Computed values

r2SCAN run on N_O+F near the a-SiO2/a-InGaZnO4 interface (model 2), 1.5 Å into the amorphous InGaZnO4 from interface 1 (remark: one site in one model; the glass itself may hold the carrier; includes a wider rearrangement of the stack; the same calculation in HSE06 missed its lab check) finished: transition level above valence band of amorphous InGaZnO4 (0/-1) = 1.25 eV